Simulation summary

With PET-OMAD-S (machine-learned potential), we obtain for ZrTi3Si3Ge in Pm (-1.5% biaxial strain in the (010) plane) a volume per atom of 15.2 Å³ per atom.

Calculations on CaZrPd2Pb in Cmmm (at 2 GPa) with MACE-MPA-0 (machine-learned potential) yield a volume per atom of 21.2 Å³ per atom.